Simulation summary

With GGA-PBEsol, we obtain for 4-atom Ti cluster on the Rh(111) surface (unreacted with the surface) (remark: the same calculation in r2SCAN+rVV10 missed its lab check) an energy change on going from the flat-lying to the heaped or upright form of 3.65 eV.

Calculations on the etch step (*O)3Si(OH) + H2O(g) + H2O(g) → (*O)2Si(OH)2 + *OH + H2O(g) (H2O breaking the Si-O back bond, with a second H2O as the proton's relay) on low-cristobalite SiO2(101) with 4.9 NH2 per square nanometre (1.63 nm² cell) with HSE06-D3(BJ)//r2SCAN+rVV10 with a CCSD(T) cluster correction (remark: r2SCAN+rVV10 missed its lab check on barriers; a better way to the gas may need less; a lower path may exist; the surface is metastable, as it has a lower form) yield an overall activation energy (maximum energy rise from any state to any later state, desorption included) of 1.94 eV.

Calculations on an N atom (in C8H24N4Ta; bonded to 2 C and Ta; one of 4 alike) of the adsorbed product of the step O-H* + Ta(NMe2)5 → O-Ta(NMe2)4* + HNMe2 on OH-covered β-Ga2O3(010) (terminal hydroxyl density 5.8 nm⁻², bridging hydroxyl density 5.8 nm⁻²) (coverage 0.73 per nm²) with r2SCAN on r2SCAN+rVV10 geometries (remark: the product may have lower forms) yield a Q_Bader of N (ground state) of -1.27 e, a Bader atomic charge q(N) in the core-hole final state, hole charge counted of -1.20 e, a Bader electron gain ΔN of the adsorbate in response to core ionization (overestimates the transferred charge) of 0.13 and a max–min spread in initial-state N 1s chemical shifts among like atoms of 0.44 eV.

Calculations on Ag on Ti's site in tetragonal SrTiO3 in I4/mcm (charge -1, spin 1, about C1 symmetry, nucleus: Sr with 12 O at 2.60 to 2.98 Å, 3.37 Å from the atom with the most spin, mean of 4 alike) with DD-PBE0 on HSE06 geometries (remark: some of the distortion may be the host's own) yield a ⁸⁷Sr QCC (eQV_zz/h) of -8.17 MHz and a spin density integrated over the atom's Voronoi cell of -0.002 electrons.

With r2SCAN meta-GGA, we obtain for an O atom (bonded to 2 Ga and 1 Zn; 2.67 Å from the defect) at interstitial H (charge -1; as a hydroxyl; nearest metals Ga at 2.5 Å, Zn at 2.6 Å, Ga at 2.7 Å, Zn at 2.8 Å and Ga at 3.0 Å) in amorphous Ga-Zn oxide (Ga:Zn = 5:1) (remark: not checked against measurements; a learned potential made the glass; metals trap two of the electrons; without the cell's charged background, about 0.2 eV higher per unit of positive charge; with the core hole its sign may differ) an initial-state oxygen 1s core-electron binding energy minus its mean value in the film without defects of -0.17 eV and an initial-state chemical shift of the O 1s XPS binding energy from the same atom's defect-free value of -0.21 eV.

Calculations on a free-standing [110] NW (diameter 0.64 nm) of cubic Mo3Si in Pm-3n, no. 223 (15 atoms per repeat, as Mo11Si4, 300 K, current along the wire) with RPBE on rescaled r2SCAN geometries (remark: not checked against measurements; functionals differ widely on its moments; its moments gain little, and may vanish with more k-points) yield a ballistic-limit conductance (chemical potential shift Δμ = -0.2 eV) of 1.22 G₀, a ballistic-limit conductance (chemical potential shift Δμ = -0.1 eV) of 1.28 G₀, a ballistic-limit conductance (chemical potential shift Δμ = +0.1 eV) of 1.75 G₀ and a ballistic-limit conductance (chemical potential shift Δμ = +0.2 eV) of 1.04 G₀.

With r2SCAN on r2SCAN+rVV10 geometries, we obtain for a surface Ru atom (bonded to 9 Ru, and to W of the adsorbate; 0.1 Å above the adsorbate-free surface's top heavy atom) beside reacted WCl6 (split into Cl4W (on Ru) and 2 × Cl (on Ru)) on bare Ru(0001) (coverage 0.99 per nm²) (remark: other products may be lower) a Q_Bader of Ru (ground state) of -0.17 e and a Bader atomic charge q(Ru) in the core-hole final state, hole charge counted of -0.46 e.

With BEEF-vdW on rev-vdW-DF2 geometries, we obtain for an ordered monolayer of the thiol C12H23F3S (R-SH → RS* + ½ H2, R = 12,12,12-trifluorododecyl) on unmodified silver (111) (remark: this kind of calculation missed its lab check; without the metal adatoms that real thiolates bind) a SAM packing density with the lowest energy per adsorbate (3.47 vs 3.97 vs 4.63) of 3.47 molecules/nm².